Relaxed structures from a DFT study of the gas-phase protolysis Ta(N(CH3)2)5 + HI → Ta(N(CH3)2)4I + HN(CH3)2

They can include metastable forms and fragments. Learned potentials proposed many of the starting structures.

A free molecule (8 C, 24 H, 1 I, 4 N and 1 Ta atoms, singlet), relaxed in ωB97X-D3(BJ):
38
pbc="F F F"
Ta -0.438 -0.203 0.002
C -0.167 -2.976 -1.279
H -0.946 -2.554 -1.926
H -0.628 -3.812 -0.722
H 0.637 -3.38 -1.923
N 0.367 -1.971 -0.378
C 1.501 -2.463 0.386
H 1.924 -1.664 1.012
H 2.303 -2.826 -0.285
H 1.209 -3.302 1.045
C 2.027 1.409 1.143
H 1.384 1.454 2.031
H 2.291 2.445 0.85
H 2.974 0.904 1.422
N 1.353 0.714 0.068
C 2.184 0.653 -1.123
H 1.656 0.144 -1.943
H 3.124 0.102 -0.931
H 2.456 1.667 -1.475
C -0.89 2.322 -1.568
H -0.245 2.66 -0.744
H -0.425 2.651 -2.517
H -1.867 2.833 -1.479
N -1.043 0.878 -1.54
C -1.812 0.38 -2.666
H -1.819 -0.717 -2.687
H -1.378 0.741 -3.617
H -2.866 0.708 -2.61
C -1.557 1.547 2.137
H -1.66 2.178 1.24
H -1.088 2.157 2.931
H -2.577 1.264 2.459
N -0.773 0.368 1.84
C -0.59 -0.535 2.955
H -1.566 -0.913 3.312
H 0.007 -1.41 2.65
H -0.068 -0.042 3.796
I -2.996 -1.41 0.137

The products' complex (10 C, 31 H, 1 I, 5 N and 1 Ta atoms, singlet), relaxed in ωB97X-D3(BJ):
48
pbc="F F F"
Ta -0.115 -0.379 -0.082
C 0.846 -2.968 -1.337
H 0.421 -3.931 -0.996
H 1.836 -3.169 -1.788
H 0.174 -2.571 -2.106
N 0.961 -2.042 -0.219
C 1.857 -2.575 0.791
H 2.886 -2.666 0.395
H 1.536 -3.583 1.115
H 1.886 -1.928 1.676
C -0.261 0.522 2.915
H 0.537 0.321 3.657
H -1.205 0.616 3.483
H -0.043 1.486 2.436
N -0.33 -0.544 1.932
C -0.718 -1.787 2.585
H -0.686 -2.628 1.883
H -1.75 -1.727 2.979
H -0.043 -2.005 3.435
C 1.102 -0.078 -2.791
H 1.93 -0.246 -2.089
H 1.108 -0.906 -3.525
H 1.309 0.855 -3.349
N -0.177 -0.014 -2.092
C -1.242 0.182 -3.052
H -2.23 0.176 -2.575
H -1.121 1.132 -3.611
H -1.257 -0.636 -3.797
C -1.674 2.587 -0.559
H -1.203 2.526 -1.547
H -2.6 3.183 -0.639
H -0.986 3.094 0.13
N -1.954 1.234 -0.06
C -2.785 1.294 1.156
H -2.269 1.887 1.918
H -2.953 0.278 1.532
H -3.758 1.769 0.942
C 1.572 2.188 -0.667
H 2.6 2.123 -1.073
H 1.506 3.143 -0.108
H 0.879 2.235 -1.512
N 1.28 1.054 0.191
C 2.32 0.947 1.204
H 2.396 1.873 1.805
H 3.307 0.778 0.732
H 2.126 0.115 1.888
I -2.5 -1.961 -0.454
H -2.516 0.747 -0.753
